DFT results

Calculations on Mg3Ni20P6 (Fm-3m) with DFT (r2SCAN) yield a states at the Fermi level per eV per atom of its element (Ni 3d) of 0.18 and a states at the Fermi level per eV per atom of its element (P 3p) of 0.068.